First-principles data

When a substitutional Cl impurity at the S site in Sc5Sb3S in P-31m (1 out of 6) is calculated with HSE06, the density of states within about 0.4 eV of the Fermi energy is 0.515 states/eV per atom.

When Ba2SrPd4Bi3 in C222 is calculated with mBEEF, the density of states within about 0.4 eV of the Fermi energy is 0.462 states/eV per atom.

We ran HSE06 on Mo2As2P in Imm2 and found that its density of states within about 0.4 eV of the Fermi energy is 0.197 states/eV per atom.

When a substitutional Ca impurity at the Mg site in MgLaY in I4mm (1 out of 9) is calculated with PBEsol, the density of states within about 0.4 eV of the Fermi energy is 1.168 states/eV per atom.

We ran HSEsol on a neutral Fe antisite on the Mn site in MnRuFeAl in R3m (supercell size: 32 atoms) and found that its density of states within about 0.4 eV of the Fermi energy is 0.385 states/eV per atom, its spin polarisation of the electronic states near the Fermi level is -24.86 %, its M_tot per cell is 16.71 μ_B and its largest local spin magnetic moment μ_spin is 3.879 μ_B.

We ran SG4 on IrIn6Se2S in P1 and found that its density of states within about 0.4 eV of the Fermi energy is 0.235 states/eV per atom.

We ran HSE06 on a substitutional W impurity at the Pd site in TaPd in P4/nmm (12.5% W-doped) and found that its density of states within about 0.4 eV of the Fermi energy is 0.442 states/eV per atom.

We ran HISS on Cu substituting for Rh in MnRhP in P31m (1 in 9) and found that its density of states within about 0.4 eV of the Fermi energy is 0.299 states/eV per atom, its spin polarisation of the electronic states near the Fermi level is -11.92 %, its M_tot per cell is 33.02 μ_B and its largest local spin magnetic moment μ_spin is 4.102 μ_B.

When Co3Cu in P-6m2 is calculated with optB86b-vdW, the density of states within about 0.4 eV of the Fermi energy is 0.999 states/eV per atom, the spin polarisation of the electronic states near the Fermi level is -49.20 % and the largest local spin magnetic moment μ_spin is 1.551 μ_B.

When a substitutional Cu impurity at the Au site in PdAu in C2/m (1 out of 18) is calculated with HSE06, the density of states within about 0.4 eV of the Fermi energy is 0.455 states/eV per atom.

We ran r2SCAN on Sc8BiSb3S4 in Fmm2 and found that its density of states within about 0.4 eV of the Fermi energy is 0.470 states/eV per atom and its E_mix (ref. Sc2SbS and Sc2BiS, both Pmmn) is 1.266 meV atom⁻¹.

We ran HSE06 on La2RuPt3P4 in P-4m2 and found that its density of states within about 0.4 eV of the Fermi energy is 0.291 states/eV per atom.

When a substitutional Sb impurity at the As site in CaRu2As2 in I4/mmm (1 out of 10) is calculated with mBEEF, the density of states within about 0.4 eV of the Fermi energy is 0.327 states/eV per atom.

We ran PBEsol on a neutral Cr vacancy in TaCrGaC in P-6m2 (supercell size: 32 atoms) and found that its density of states within about 0.4 eV of the Fermi energy is 0.559 states/eV per atom, its M_tot per cell is 0.000 μ_B and its largest local spin magnetic moment μ_spin is 0.000 μ_B.

We ran r²SCAN+SOC on Mo substituting for Ti in Ti2Ru in I4/mmm (1 in 18) and found that its density of states within about 0.4 eV of the Fermi energy is 0.838 states/eV per atom.

When a neutral Zn vacancy in LaZnSi in P63/mmc (24-atom cell) is calculated with PBEsol, the density of states within about 0.4 eV of the Fermi energy is 0.658 states/eV per atom.

We ran OFR2 on RuCuAl4 in I4/mmm and found that its density of states within about 0.4 eV of the Fermi energy is 0.466 states/eV per atom.

When HfMoZr4N6 in Pm is calculated with rev-vdW-DF2 (remark: doubtful: the average over energy may be far from the value at the Fermi level itself, and can even change the other way), the density of states within about 0.4 eV of the Fermi energy is 0.334 states/eV per atom.

When Hf3Nb3SnSi in R-3 is calculated with BEEF-vdW, the density of states within about 0.4 eV of the Fermi energy is 0.990 states/eV per atom.

We ran HSE06 on a neutral Sb vacancy in La5Ir2Sb in Fmmm (supercell size: 32 atoms) and found that its density of states within about 0.4 eV of the Fermi energy is 0.739 states/eV per atom.

We ran PBEsol on a neutral Cu antisite on the La site in LaCu4AsP2 in P4/nmm (supercell size: 32 atoms) and found that its density of states within about 0.4 eV of the Fermi energy is 0.249 states/eV per atom.

We ran rev-vdW-DF2 on a neutral P vacancy (next to 2 Nb, 3 Ta and 1 W) in Ta4NbWP6 in Imm2 (supercell size: 36 atoms) and found that its density of states within about 0.4 eV of the Fermi energy is 0.342 states/eV per atom.

When a neutral Co vacancy in CaCoMnGe2 in I-4m2 (supercell size: 25 atoms) is calculated with r2SCAN (remark: doubtful: the run may have ended in a false, metastable or unconverged electronic or spin state), the density of states within about 0.4 eV of the Fermi energy is 0.541 states/eV per atom, the spin polarisation of the electronic states near the Fermi level is -0.96 % and the M_tot per cell is 20.87 μ_B.

When a neutral Mn vacancy in L12 MnPd3 (supercell size: 32 atoms) is calculated with PBEsol, the density of states within about 0.4 eV of the Fermi energy is 1.092 states/eV per atom, the spin polarisation of the electronic states near the Fermi level is 10.88 %, the M_tot per cell is 31.93 μ_B and the largest local spin magnetic moment μ_spin is 3.947 μ_B.

We ran PBEsol on a neutral Hf antisite on the Al site (next to 3 Al, 8 Co and 3 Hf) in HfCo3Al2 in P-3m1 (supercell size: 36 atoms) and found that its density of states within about 0.4 eV of the Fermi energy is 0.550 states/eV per atom, its spin polarisation of the electronic states near the Fermi level is 24.30 %, its M_tot per cell is 6.43 μ_B and its largest local spin magnetic moment μ_spin is 0.474 μ_B.

When a neutral O vacancy (next to 3 Rh and 1 Zn) in MgRh3Zn2O8 in R-3m (supercell size: 28 atoms) is calculated with HSE06 (remark: doubtful: the run may have ended in a false, metastable or unconverged electronic or spin state), the density of states within about 0.4 eV of the Fermi energy is 0.284 states/eV per atom.

When ordered SrPd2P1.5Sb0.5 in P-4m2 is calculated with PBEsol, the density of states within about 0.4 eV of the Fermi energy is 0.478 states/eV per atom.

When a neutral Ta vacancy (site 3 of 3) in TiTa3NbC5 in Cm (supercell size: 30 atoms) is calculated with PBEsol, the density of states within about 0.4 eV of the Fermi energy is 0.269 states/eV per atom.

We ran BEEF-vdW on ordered Ta0.75Nb0.25Se2 in P-3m1 and found that its density of states within about 0.4 eV of the Fermi energy is 0.530 states/eV per atom and its E_mix (ref. TaSe2 and NbSe2, both P-3m1) is -1.628 meV atom⁻¹.

When ordered PtS0.75Se0.75Te0.5 in P1 is calculated with HSE06+D3(BJ), the density of states within about 0.4 eV of the Fermi energy is 0.193 states/eV per atom.

We ran AM05 on Au4Zn3In in P4/mmm and found that its density of states within about 0.4 eV of the Fermi energy is 0.248 states/eV per atom.

When a substitutional Pb impurity at the As site in skutterudite LaRu4As12 (1 out of 24) is calculated with HSE06, the density of states within about 0.4 eV of the Fermi energy is 0.221 states/eV per atom.